Formula  Symmetry  Method  Remark  Elastic stiffness coefficient c44 [GPa]  Poisson's ratio (Voigt–Reuss–Hill average)  Aggregate compressional wave velocity VP [km s⁻¹]  Shear sound speed (polycrystalline) [km s⁻¹]  θD^el [K]
CaCoNiSiGe  P4mm  MACE-MPA-0 (machine-learned potential)  -  58.93  0.270  5.585  3.135  413.3
Rb₂CsNbO₄  I4̄2m  SevenNet-0+D3(BJ) (machine-learned potential)  -  12.46  0.369  3.419  1.559  179.8
CdZn₇S₇Se  P3m1  Stillinger-Weber (force field)  -  24.15  0.347  5.185  2.508  305.6
Y₂SbO₂  I4/mmm  SevenNet-l3i5 (machine-learned potential)  -  12.76  0.353  4.449  2.122  261.2
Mn₄GeTe₅  R3̄m  PET-OMat-S (machine-learned potential)  not the ground state  31.66  0.259  3.516  2.005  227.3
RhCoAl2  Fm-3m  r2SCAN  -  133.5  0.273  6.955  3.889  558.4
MgTi₄Co₅  P4/mmm  SevenNet-0 (machine-learned potential)  -  49.65  0.386  5.586  2.404  338.3
Ti₂FeIr₂PdTl₂  P4̄m2  PET-OMat-S (machine-learned potential)  -  78.73  0.328  4.312  2.184  288.3
trinickel silicide  Pm3̄m  HSE06  -  140.9  0.296  6.841  3.680  561.1
CrAs2  P63/mmc  r2SCAN  -  63.14  0.303  5.151  2.740  353.2
Ti2Co3Al2  R3m  SevenNet-l3i5 (machine-learned potential)  -  38.49  0.402  5.525  2.237  318.6
Y₆NbO₁₂  R3̄  MACE-MPA-0 (machine-learned potential)  -  61.10  0.306  6.664  3.523  486.5